Calculated properties

Within r2SCAN, Zn₂NiMg (space group Fm3̄m) is found to have a ΔEf of -0.13 eV per atom. SnPdEr (space group Pnma) was studied in PBE, where its density equals 9.90 g cm⁻³, its decomposition energy (negative if stable) equals 20 meV/atom and its DOS at the Fermi level equals 0.45 per eV per atom. Within r2SCAN, the (111) surface of Th2Ru3Ir3B4 (space group Cmmm) is found to have a surface energy σ of 2.15 J m⁻². Within r2SCAN, Cr₂GaTlO₈ (space group C2/m) is found to have a net magnetization of 0.00 Bohr magnetons per atom. MgWO4 (space group F-43m) was studied in HSE06, where its ΔEf equals -2.44 eV per atom. In the lab, MgWO4 (P2/c) shows a formation enthalpy of -345.2 kcal/mol (298 K). AgSrLiTe₂ (space group P2/m) was studied in r²SCAN+rVV10, where its net magnetization equals 0.00 Bohr magnetons per atom. Within r2SCAN, NaGeB₃ (space group Cmcm) is found to have an electronic dielectric permittivity εel (r2SCAN meta-GGA) of 8.64. Co₂KGe₂ (space group I4/mmm) was studied in r2SCAN, where its volume per atom equals 19.2 Å³ per atom. Ga₈O₁₁ (space group P2₁/m) was studied in r2SCAN, where its calculated band gap equals 0.00 eV. FeMn₂F₆ (space group C2/m) was studied in PBE, where its volume per atom equals 12.9 Å³ per atom. TlAs₄O₆I (space group P6/mmm) was studied in r²SCAN+rVV10, where its ΔEf equals -1.21 eV per atom. HfTaCo4 (space group F-43m) was studied in r2SCAN, where its volume per atom equals 13.2 Å³ per atom. Within r2SCAN, CeRbCs₂Cl₆ (space group Fm3̄m) is found to have a maximum local magnetic moment of 0.99 μ_B, a volume magnetization μ0M of 0.03 T and a min(E_non-FM) − EFM of 0.0 meV per magnetic atom. Within r2SCAN, CsRbNb2O6 (space group C2/m) is found to have a net magnetization of 0.00 Bohr magnetons per atom. Within r²SCAN+rVV10, Ba4P2Te (space group I-42d) is found to have a net magnetization of 0.00 Bohr magnetons per atom. Within spin-polarised G0W0@HSE06 (with PBEsol+U's spin-orbit coupling added), MnLiRbO₂ (space group P4̄m2) (start: HSE06) is found to have a HSE06+G0W0 band gap with spin-orbit coupling of 2.23 eV, a conduction band edge spin splitting (HSE06+G0W0 with SOC) of 0.00 eV and an energy of the lowest unoccupied d state above the CBM (G0W0 on HSE06, with SOC) of 3.38 eV.